Computed values

* NaScO2 in R-3m, rhombohedral, at 12 GPa: MGGAC calculated electronic band gap 0.0 eV
* Zn2HgPI3 in Pm, monoclinic: GGA-PBEsol calculated electronic band gap 1.3 eV
* Sn2GeSi in P-4m2, tetragonal: r²SCAN cell volume per atom 28 Å3/atom
* CaRuCoAs2 in I-4m2: HSE (remark: doubtful: it relaxed to a cell whose proportions differ from the given one's by over 8%) DOS near EF (about ±0.2 eV) 0.239 states/eV per atom, shear modulus (VRH average) 67.84 GPa, Young's modulus E in the Hill approximation 168.2 GPa, elastic stiffness constant C11 230.1 GPa, elastic stiffness constant C12 78.78 GPa, elastic stiffness constant C13 67.94 GPa
* AgCu5 in P4/mmm, tetragonal, -0.75% uniaxial strain along [110]: HSE DOS near EF (about ±0.2 eV) 0.234 states/eV per atom
* PdNiGe in P4/nmm, tetragonal, -1.5% biaxial strain in the (110) plane: r²SCAN out-of-plane strain ε⊥ for the (110) orientation 1.412 %
* VF5 in P4/n, tetragonal: rVV10 (remark: without LO-TO splitting) maximum zone-center phonon frequency (no LO-TO splitting) 741 cm⁻¹
* Ag2InGaGeO6 in C2: r²SCAN electron effective mass 0.39 m_0
* GaAlTe3 in Cmc2_1, orthorhombic: r2SCAN+D3(BJ) ΔEf -0.4 eV per atom
* Ti4PdAu in Cmmm: GGA-PBEsol cell volume per atom 16 Å3/atom
* Na2GeN2 in I4/mmm, tetragonal: HSE min. optical phonon freq. at Γ (imag. as negative) 97.96 cm⁻¹
* Fr2KLaI6 in Fm-3m, cubic: HISS calculated direct band gap 4.772 eV
* Ba2SrIn in P4mm, tetragonal: HSE DOS near EF (about ±0.2 eV) 0.983 states/eV per atom, Fermi velocity averaged over the Fermi surface 2.855 10⁵ m/s, shear modulus (VRH average) 7.33 GPa, Young's modulus E in the Hill approximation 18.54 GPa, elastic stiffness constant C11 22.11 GPa, elastic stiffness constant C12 8.20 GPa
* PdPt3Te4 in C2/m, monoclinic: SOGGA DOS near EF (about ±0.2 eV) 0.534 states/eV per atom
* γ-CuTi-type TiAg, +1.2% shear strain between [100] and [001]: r²SCAN DOS near EF (about ±0.2 eV) 0.405 states/eV per atom, Fermi velocity averaged over the Fermi surface 4.461 10⁵ m/s, strain-induced change in total energy 0.487 meV per atom, shear stress 0.755 GPa
* In4NSbPAs in Cm, monoclinic: GGA-PBEsol cell volume per atom 25 Å3/atom
* ZrNbCGa in P-3m1, trigonal: r²SCAN DOS near EF (about ±0.2 eV) 0.289 states/eV per atom
* LaAu4In in F-43m, on the lattice of LaCu4In: r²SCAN min. optical phonon freq. at Γ (imag. as negative) -49.09 cm⁻¹
* Bi3SbSe3Te3 in R3m, rhombohedral: r2SCAN+D3(BJ) (remark: without LO-TO splitting) maximum zone-center phonon frequency (no LO-TO splitting) 179 cm⁻¹
* RbK4F5 in C2/m, monoclinic: HSE cell volume per atom 20 Å3/atom
* Mo6RuCo in Pm-3, cubic: PET-OMat-S (machine-learned potential) cell volume per atom 15 Å3/atom
* Pt2S3Te in P3m1, trigonal: optB88-vdW DOS near EF (about ±0.2 eV) 0.247 states/eV per atom
* TaNb3Mo4 in Pmmm, orthorhombic, -0.8% uniaxial strain along [010]: r²SCAN maximum first-shell bond length around molybdenum 2.803 Å, average lateral strain 0.287 %
* Sn2PtSe6 in P-31m, trigonal, -0.75% biaxial strain in the (0001) plane: rev-vdW-DF2 min. optical phonon freq. at Γ (imag. as negative) 48.92 cm⁻¹
* KLiNb2O6 in R3, rhombohedral: TM cell volume per atom 12 Å3/atom
* Ba2Zn3Al in Cm, monoclinic: r²SCAN DOS near EF (about ±0.2 eV) 0.642 states/eV per atom
* Sc4IrPd3 in P4/mmm, tetragonal: r²SCAN phonon-induced electrical resistivity in the c direction at 300 K 11.34 μΩ cm, e-ph coupling constant 0.260, electronic mean free path at T = 300 K 9.530 nm
* GeS2 in Fdd2, orthorhombic, +0.8% uniaxial strain along [010]: GGA-PBEsol calculated electronic band gap 2.4 eV [measured: unstrained GeS2 (amorphous): optical gap = 3.07 eV]
* La4Au2Zn3Ag3 in Fmm2, orthorhombic: r2SCAN+D3(BJ)-ATM cell volume per atom 23 Å3/atom
* Hf6PtAl2 in P-62m, hexagonal, at 2 GPa: r²SCAN volumetric strain -1.487 %
* TaS2 in R-3m, rhombohedral, +6.75% shear strain between [11-20] and [1-100]: HSE06+D3(BJ) (remark: doubtful: the k-mesh, or the interpolation on it, may be too coarse) DOS near EF (about ±0.2 eV) 0.390 states/eV per atom
* HgScAu2Si2 in P-6m2, hexagonal, +3% biaxial strain in the (0001) plane: r²SCAN cell volume per atom 19 Å3/atom